Ta2WMoO11 (R3m, rhombohedral), freestanding sheet, number of layers: 2 / r2SCAN+rVV10 / energy of cleavage 0.56 J m⁻²